Computed values

- SrHfMn2Ga10 in Pmmm: MACE-MPA-0 (machine-learned potential) lowest q = 0 optical phonon frequency ν_opt (minus sign if imaginary) 24.93 cm^-1
- Hg3S2Se in I-4m2: Stillinger-Weber (force field) lowest q = 0 optical phonon frequency ν_opt (minus sign if imaginary) 58.21 cm^-1
- ordered Cd0.8Hg0.2S in Imm2: DFT-LDA lowest q = 0 optical phonon frequency ν_opt (minus sign if imaginary) 28.37 cm^-1
- ordered Cd0.5Zn0.5Te in P-4m2: PW91 lowest q = 0 optical phonon frequency ν_opt (minus sign if imaginary) 40.74 cm^-1
- β-copper(I) chloride, -1.5% biaxial strain in the (0001) plane: PET-OMat-S (machine-learned potential) lowest q = 0 optical phonon frequency ν_opt (minus sign if imaginary) 30.68 cm^-1
- trigonal K3NaSe2O8, -3% uniaxial strain along [1-100]: GGA-PBEsol lowest q = 0 optical phonon frequency ν_opt (minus sign if imaginary) 28.18 cm^-1, one-third of the trace of the high-frequency dielectric tensor 2.577, polarization-averaged long-wavelength refractive index 1.605
- Hf3Si3N8 in C2: MACE-MPA-0 (machine-learned potential) lowest q = 0 optical phonon frequency ν_opt (minus sign if imaginary) 79.63 cm^-1
- W3NbGeSi7 in Imm2: SevenNet-0 (machine-learned potential) lowest q = 0 optical phonon frequency ν_opt (minus sign if imaginary) 72.35 cm^-1